DFT results

Within r2SCAN-D4//ωB97X-D3(BJ), the product complex of the gas-phase silylation Ru(acac)2(CO)2 + SiH2Cl2 → Ru(SiHCl2)(acac)(CO)2 + Hacac (singlet; Hacac: acetylacetone (enol), acac: acetylacetonate) (remark: not checked against measurements) is found to have an enthalpy at 298 K with respect to the infinitely separated reactants of -74.8 kJ mol⁻¹.

Within PW6B95-D3(BJ)//ωB97X-D3(BJ), the pre-reactive complex in the gas-phase oxidative addition of H2O to Ir(Me-amd)(CO)2 giving IrH(Me-amd)(OH)(CO)2 (singlet; Me-amd: N,N'-dimethylacetamidinate) (remark: not checked against measurements) is found to have an enthalpy at 298 K with respect to the infinitely separated reactants of -21.9 kJ mol⁻¹.

the product complex of the gas-phase protolysis Cu(P(CH3)3)Cp + HCl → Cu(P(CH3)3)Cl + CpH (2S+1 = 1) was studied in r2SCAN-D4//ωB97X-D3(BJ) (remark: not checked against measurements), where its enthalpy at 298 K with respect to the infinitely separated reactants equals -99.5 kJ mol⁻¹.

Within PBE0-D3(BJ)//ωB97X-D3(BJ), the product complex for the gas-phase ligand-exchange reaction InF3 + BCl3 → InClF2 + BCl2F (2S+1 = 1) (remark: not checked against measurements) is found to have an enthalpy at 298 K with respect to the infinitely separated reactants of -188.9 kJ mol⁻¹.

a ligand-transfer intermediate in the gas-phase reaction Mo(CH3)3F3 + Al(CH3)3 → Mo(CH3)4F2 + Al(CH3)2F (on the singlet surface, new bonds made with the old ones still present) was studied in r2SCAN-D4//ωB97X-D3(BJ) (remark: not checked against measurements), where its enthalpy at 298 K with respect to the infinitely separated reactants equals -82.0 kJ mol⁻¹.

Within r2SCAN-D4//ωB97X-D3(BJ), the reactant complex of the gas-phase abstraction Ru(dmbd)(CO)3 + O → Ru(CH3C(CH2)C(CH2)CH2)(CO)3 + OH (triplet; dmbd: 2,3-dimethylbutadiene) (remark: not checked against measurements) is found to have an enthalpy at 298 K with respect to the infinitely separated reactants of -141.8 kJ mol⁻¹.

the reactant adduct in the vapor-phase ligand-exchange step WH(CH3)5 + BH3 → WH2(CH3)4 + BH2CH3 (2S+1 = 1) was studied in PBE0-D3(BJ)//ωB97X-D3(BJ) (remark: not checked against measurements), where its enthalpy at 298 K with respect to the infinitely separated reactants equals -121.8 kJ mol⁻¹.

the reactant complex of the gas-phase ligand exchange Rh(EtCp)(cod) + AlH3 → RhH(cod) + AlH2(EtCp) (singlet; cod: 1,5-cyclooctadiene) was studied in ωB97M-V//ωB97X-D3(BJ) (remark: not checked against measurements), where its enthalpy at 298 K with respect to the infinitely separated reactants equals -53.8 kJ mol⁻¹.